r2SCAN+rVV10 run on SiF2 adsorbed on bare C54-TiSi2(001), coverage 0.64 per nm², intact (remark: the thin slab distorts; the surface is metastable, as it has a lower form; a bond of the surface opens) finished: shortest adsorbate Si–surface Si bond length = 2.28 angstrom, d_min(F_ads-Ti_surf) = 2.14 angstrom, largest Δr(Si–F) upon adsorption = 0.126 angstrom
rev-vdW-DF2 run on SiH2Cl/TaSi2(10-12) (Si-terminated) finished: shortest bond from adsorbate Si to surface Si = 2.44 angstrom, d_min(Si–Ta), adsorbate Si to surface Ta = 2.61 angstrom, d_min(H–Ta), adsorbate H to surface Ta = 1.86 angstrom, intra-adsorbate Si–H bond length = 1.76 angstrom, intra-adsorbate Si–Cl bond length = 2.08 angstrom
rev-vdW-DF2 run on SiCH3/CoSi2(111) (Si-terminated) finished: shortest bond from adsorbate Si to surface Si = 2.48 angstrom, d_min(Si–Co), adsorbate Si to surface Co = 2.52 angstrom, intra-adsorbate C–H bond length = 1.10 angstrom, intra-adsorbate C–Si bond length = 1.89 angstrom
rev-vdW-DF2 run on SiHF adsorbed on Mo/Si-terminated tetragonal MoSi2(110) finished: shortest bond from adsorbate Si to surface Si = 2.27 angstrom, d_min(Si–Mo), adsorbate Si to surface Mo = 2.59 angstrom, d_min(H–Mo), adsorbate H to surface Mo = 1.84 angstrom, intra-adsorbate F–Si bond length = 1.61 angstrom, intra-adsorbate Si–H bond length = 1.78 angstrom